DFT results

Within GGA-PBEsol, BaPdNiAl (R3m) is found to have an in-plane ρ0 × λ (⊥ c) of 10.93 10⁻¹⁶ Ω m², a ρ × λ parallel to the c axis of 31.20 10⁻¹⁶ Ω m², a ν (Hill average) of 0.320, a polycrystalline longitudinal sound velocity of 3.779 km/s, a S-wave velocity of the polycrystalline material of 1.945 km/s and a Debye temperature ΘD from the average sound velocity of 231.8 K.
Within r²SCAN, germanium carbide (P6̄m2) is found to have a theoretical bandgap of 0.00 eV.
KTe (Pbam) was studied in SG4, where its minimum optical phonon frequency ω_min at the Γ point (imaginary modes negative) equals 14.68 1/cm.
Ti₃PtZn₂ (P4mm) was studied in GGA-PBEsol, where its minimum optical phonon frequency ω_min at the Γ point (imaginary modes negative) equals 104.5 1/cm.